DFT results

Q: What does DFT-HSE06 give for I substituting for Se (next to 3 Mg and 1 Zn) in MgZn5S4Se2 (P3m1) (1 in 6) (remark: doubtful: it includes the strain energy of another functional's geometry)?
A: The substitution energy is 2.70 eV.

Q: What does optB86b-vdW give for a Pt-on-Ir substitution (Pt_Ir) in IrSn2 (Fm-3m) (1 in 8) (remark: doubtful: it includes the strain energy of another functional's geometry)?
A: The substitution energy is -0.68 eV.

Task: estimate the PET-MAD-S 1.6 (machine-learned potential) result for an Ag-on-Mg substitution (Ag_Mg) in MgRhZn (I4mm) (1 in 9).
Answer: substitution energy 0.81 eV

Task: estimate the DFT-HSE06 result for a Sb-on-Nb substitution (Sb_Nb) in Rb2NbCl6 (Fm-3m) (1 in 4).
Answer: substitution energy 1.28 eV